DFT results

Crystal, Space group, Case, Theory, Remark, Substitutional energy [eV]
CaLaAgSi3, "Fmmm, #69", "point defect As_{Si} (site 1 of 2), 1 out of 12", optB88-vdW, doubtful: it includes the strain energy of another functional's geometry, -0.12